| Crystal | Space group | System | Theory | Result |
|---|---|---|---|---|
| tetragonal La₂RhNi₃Si₄ | P4̄m2, No. 115 | - | LDA+U | density of states within about 0.4 eV of the Fermi energy 0.587 states/eV per atom |
| tetragonal Hf₃Te₂ | I4/mmm, No. 139 | tantalum-on-hafnium substitution (Ta_Hf) (13-fold site), 1 in 15 | r2SCAN+rVV10 | density of states within about 0.4 eV of the Fermi energy 0.486 states/eV per atom |
| vacancy-ordered double perovskite K₂RuBr₆ | - | - | PBEsol | density of states within about 0.4 eV of the Fermi energy 0.473 states/eV per atom; spin polarization near E_F -68.75 %; maximum atom-resolved spin moment 1.324 μ_B |
| YPt6B2 | P6/mmm | neutral Y vacancy, 54-atom cell | LDA | density of states within about 0.4 eV of the Fermi energy 0.312 states/eV per atom |
| orthorhombic IrNi₃Si₂ | Pmc2₁, No. 26 | iron-on-nickel substitution (Fe_Ni) (next to 8 Ni and 5 Si), 1 in 12 | HSE06 | density of states within about 0.4 eV of the Fermi energy 0.188 states/eV per atom; spin polarization near E_F -9.82 %; net spin magnetic moment per cell 2.88 μ_B; maximum atom-resolved spin moment 2.851 μ_B |
| monoclinic Ba₂SrPd₉ | C2/m, No. 12 | - | MS-B86bl | density of states within about 0.4 eV of the Fermi energy 0.663 states/eV per atom |
| ZrMoS2Te2 | P3m1 | - | rVV10 | density of states within about 0.4 eV of the Fermi energy 0.475 states/eV per atom |
| Pt5NiAs | Pmmm | Pb substituting for As, 1 in 4 | r2SCAN | density of states within about 0.4 eV of the Fermi energy 0.856 states/eV per atom; net spin magnetic moment per cell 0.000 μ_B; maximum atom-resolved spin moment 1.106 μ_B |